Computed values

CsHP2MoO9 (P21/c) | DFT-r2SCAN | bulk modulus B: 21 GPa
MnNiZn2 (I4/mmm), pressurized to 3 GPa | SevenNet-l3i5 (machine-learned potential) | bulk modulus B: 154 GPa
Cs3SO4F (I4/mcm) | DFT-r2SCAN | bulk modulus B: 28 GPa
BaB6 (barium hexaboride) (Pm-3m) | DFT-PBEsol | bulk modulus B: 151 GPa
AuIn4P2 (C2/m) | SevenNet-0 (machine-learned potential) | bulk modulus B: 50 GPa
SnAu2F8 (P-1) | SevenNet-l3i5+D3(BJ) (machine-learned potential) | bulk modulus B: 21 GPa
LaPt4Ag (F-43m) | DFT-HSE06 | bulk modulus B: 168 GPa
Fe2Pt3Ni2 (R3m) | EAM (force field) | bulk modulus B: 186 GPa
Cd6Hg2Se5Te3 (P3m1) | Stillinger-Weber (force field) | bulk modulus B: 48 GPa
ScMn2In4 (I4/mmm) | MACE-MPA-0 (machine-learned potential) | bulk modulus B: 62 GPa
SrCd2Sb2 (P-3m1), fixed SrCd2As2 cell | DFT-PBEsol | bulk modulus B: 87 GPa
HfVSi (P-62m) | PET-OMat-S (machine-learned potential) | bulk modulus B: 161 GPa
AlGeP (P3m1) | DFT-PBEsol | bulk modulus B: 80 GPa
Hf3NiO (Cmcm), on the lattice of Hf3NiN | PET-OMAD-S (machine-learned potential) | bulk modulus B: 156 GPa
In3B2As2Sb3 (Cm) | PET-OMAD-S (machine-learned potential) | bulk modulus B: 61 GPa
Hf3Mn2Ag (P4/mmm) | DFT-HSE06 | bulk modulus B: 138 GPa
Cr3FeCo4 (I4/mmm) | MEAM (force field) | bulk modulus B: 202 GPa
GaBr2 (gallium dibromide) (C2/m) | rev-vdW-DF2 | bulk modulus B: 13 GPa
MgAg2MnO4 (P2/m) | DFT-PBEsol | bulk modulus B: 145 GPa
PtNi5Si6 (Pmm2) | DFT-PBEsol | bulk modulus B: 190 GPa
antiperovskite Cu4N | DFT-PBEsol | bulk modulus B: 165 GPa
Pd2Sn3 (P63/mmc) | DFT-PBEsol | bulk modulus B: 103 GPa
Ta3MoC4 (I4/mmm) | DFT-PBEsol | bulk modulus B: 347 GPa
Zr3ReAl3Si2 (P-62m) | DFT-r2SCAN | bulk modulus B: 139 GPa